When CuAu-ordered silver indium selenide in P$\bar{4}$m2 (+3% biaxial strain in the (110) plane, other dimensions held) is calculated with MACE-MPA-0+D3(BJ) (machine-learned potential), the energy relative to the unstrained cell is 14.49 meV/atom and the mean in-plane stress, positive in tension is 2.601 GPa. We ran MACE-MPA-0 (machine-learned potential) on C14 HfAl$_{2}$ and found that its volume is 17.4 Å³ per atom. We ran PBEsol on LaAgOS in P3m1 (+2.4% uniaxial strain along [1-100]) and found that its mean transverse strain is -1.065 %. When NaSbTe$_{2}$ in R$\bar{3}$m (+2.4% uniaxial strain along [0001]) is calculated with PBEsol, the volume is 31.2 Å³ per atom. When MoW$_{2}$O$_{9}$ in Cmmm (+3% uniaxial strain along [001]) is calculated with PET-OMat-S (machine-learned potential), the energy relative to the unstrained cell is 20.44 meV/atom and the uniaxial stress, positive in tension is 13.46 GPa. We ran PBEsol on L12 Mg3In in Pm-3m and found that its lattice constant a is 4.452 Å, its density is 3.533 g/cm³ and its mean distance to the nearest neighbour is 3.148 Å. When pre-perovskite lead titanate in I4/m (-1% uniaxial strain along [001]) is calculated with PBE, the mean electron mass is 1.14 electron masses. We ran MACE-MPA-0 (machine-learned potential) on AgFeOS in R3m (remark: doubtful: it relaxed to a cell whose proportions differ from the given one's by over 8%) and found that its volume is 14.5 Å³ per atom.